The reaction FC6H4NH2 → C6H5FN* + H* (by N-H scission, opening one of the surface's Si-O bonds) on amorphous SiO2 with 4.1 OH per nm² (1.45 nm² cell) was studied in rev-vdW-DF2//r2SCAN+rVV10 (remark: r2SCAN+rVV10 missed its lab check on barriers; one patch of a glass that a learned potential made; the slab has a lower form), where its barrier height measured from the adsorbed state equals 1.81 eV and its energy of the transition state with respect to the separated reactants equals 0.74 eV.

Within ωB97M-V//r2SCAN+rVV10, the reaction Si-H* + SiCl4 → Si-Cl* + SiHCl3 on Si(110) covered by a monolayer of hydrogen (one atom bound to each uppermost Si) (1.25 nm² surface unit cell) (remark: r2SCAN+rVV10 missed its lab check on barriers) is found to have a barrier height measured from the adsorbed state of 2.12 eV and an energy of the transition state with respect to the separated reactants of 1.76 eV.

The reaction Si2H6(g) → SiH3* + SiH3* (dissociative adsorption) at neighbouring atoms of two dimers in one row (bare Ge and bare Ge) on Si(001)-(2×1):H surface, apart from the reacting sites (surface cell area 2.36 nm²) was studied in HSE06-D3(BJ)//r2SCAN+rVV10 (remark: r2SCAN+rVV10 missed its lab check on barriers), where its ΔE‡ (from the adsorbed state) equals 0.38 eV, its E<sub>TS</sub> − E(separated reactants) equals -0.26 eV, its reverse activation energy equals 2.40 eV and its overall barrier height, largest energy difference between any state and a later, higher one equals 0.38 eV.